Calculated properties

ordered Ga0.5Al0.5N in P3m1, no. 156, (11-20) facet, film thickness 9.4 Å by PBEsol → mean distance to the nearest neighbour 1.864 Å, distance between the film's outermost nuclei 7.980 Å, shortest distance between two atoms 1.797 Å
Ag-Cu-Ni-Sn compound AgCuNiSn, slab cut parallel to the (110) plane, approximately 9 Å thick, with Sb on the outermost Sn sites by PBEsol → theoretical band gap 0.00 eV
As in Cmce, no. 64, 2D sheet, 3-layer slab by LDA → work function 4.35 eV [experiment: As (R-3m): work function 4.72 eV (photoelectric)]
MoSeTe in P-6m2, Sb substituting for Te, 1 in 8 by optB88-vdW (remark: doubtful: the moment doesn't fit the electron count, so bands are partly filled on this k-mesh) → net spin moment of the cell 0.751 μB, largest spin moment on one atom 0.089 μB
SrCaPBr in P4/mmm, no. 123, (110) facet, film thickness 12.3 Å by r2SCAN (remark: doubtful: it includes the strain energy of another functional's geometry) → surface energy 0.31 J/m²
tin sulfide (SnS2) in I-42d, no. 122, (110) facet, film thickness 6.5 Å by PBE → electron affinity 4.96 eV [experiment: SnS2 (P-3m1): electron affinity 4.16 eV (single crystal, 300 K, slight surface contamination, possible band bending, XPS and IPES)]
Au2MgZnPt8 in Cm by PBE (remark: doubtful: it includes the strain energy of another functional's geometry) → energy of formation -0.22 eV per atom
manganese cadmium silicide (Mn2CdSi) in P4/mmm, no. 123 by PET-OMat-S (machine-learned potential) → lowest optical phonon at the zone centre (negative if imaginary) 94.54 cm⁻¹